CrNiSTe (space group P3m1, trigonal); PBEsol; ΔE<sub>f</sub> -0.2 eV atom⁻¹
MnFeCo<sub>3</sub>Ni<sub>3</sub> (space group P4mm, tetragonal); CHGNet 0.3.0 (machine-learned potential); mean atomic volume 11 Å3/atom
Co<sub>3</sub>PdSi<sub>8</sub> (space group Cmmm, orthorhombic); SevenNet-l3i5 (machine-learned potential); Voigt–Reuss–Hill shear modulus 29.99 GPa; polycrystalline Young's modulus (Hill) 84.36 GPa
FeAuSi2 (space group Pmn21); PET-OMat-S (machine-learned potential) (remark: without LO-TO splitting); maximum zone-center phonon frequency (no LO-TO splitting) 431 cm^-1
TaVO5 (space group C2/m), on the lattice of TaNbO5; PBE; mean distance to the closest neighbouring atom 1.859 Å; ⟨d<sub>NN</sub>⟩ (V site, 6-fold coordination) 2.010 Å
Mo3ReS6Se2 (space group P3m1, no. 156); rev-vdW-DF2; electronic density of states near the Fermi level (within about 0.4 eV) 0.265 states/eV per atom
TaWCo<sub>6</sub> (space group P-6m2, hexagonal), under uniaxial strain of +2.4% in the [11-20] direction; PET-MAD-S 1.6 (machine-learned potential); mean atomic volume 12 Å3/atom
ZrReSe<sub>4</sub> (space group P-6m2, hexagonal), under uniaxial strain of +2.4% in the [11-20] direction; r2SCAN+rVV10; electronic density of states near the Fermi level (within about 0.2 eV) 0.513 states/eV per atom
Sr<sub>2</sub>ZrSnO<sub>6</sub> (space group I4/m, tetragonal), (001) biaxial strain, ε = +2.25%; PBEsol; computed electronic band gap 4.0 eV
sodium oxide (space group P6<sub>3</sub>/mmc, hexagonal); HSE06@PBE; computed electronic band gap 3.0 eV
ordered W<sub>0.5</sub>Mo<sub>0.5</sub> (space group Cmmm, orthorhombic); optB88-vdW; computed electronic band gap 0.0 eV
Mo3ReS8 (space group Pmm2, No. 25), biaxially strained by +1% in the (010) plane; PBE+D3(BJ); maximum distance from Mo to its first-shell neighbors 2.444 Å; ε<sub>⊥</sub> (normal to the (010) plane) -0.458 %